Computed values

Task: estimate the DFT-r2SCAN result for MnGa2Se4 (manganese gallium selenide) (I-4) (temp. 300 K).
Answer: median mean free path (MFP) of heat-conducting phonons 89 nm, median velocity of the phonons responsible for heat conduction 2.0 km/s and median lifetime of heat-carrying phonons 40 ps